First-principles data

transition-state theory on optB88-vdW//r2SCAN+rVV10 run on a-HfO2 (6.7 OH/nm²), reaction HfCl4 → HfCl3* + Cl* at a full inhibitor layer of phenylphosphonic acid (bound by PhPO3H2 + OH* → PC6H5O3* + H* + H2O; 3.3 per nm²), less one molecule per cell,, in-plane cell area 1.19 nm², pressure of the gas 10 Pa (remark: not checked against measurements; in the adsorbed product the ligand only bridges to the surface; one patch of a glass that a learned potential made; the product can fall back, so it assumes a further step that takes 1 s; with estimated vibrations) finished: log10(r_net / s⁻¹) per site at 150 °C, competing reactions neglected = -6.6, log10(r_net / s⁻¹) per site at 250 °C, competing reactions neglected = -5.2, log10(r_net / s⁻¹) per site at 350 °C, competing reactions neglected = -5.2